{"compound": "Mn4FePtNi4", "space_group": "#99", "method": "PET-OMat-S (machine-learned potential)", "remark": "doubtful: it relaxed to a cell whose proportions differ from the given one's by over 8%", "lowest zone-center optical phonon frequency (negative if imaginary) [cm⁻¹]": 64.06}
{"compound": "SrCaNi4Sn2", "space_group": "#187", "system": "tin-site antimony, 1 out of 8", "method": "HSE06", "substitutional energy [eV]": -0.67}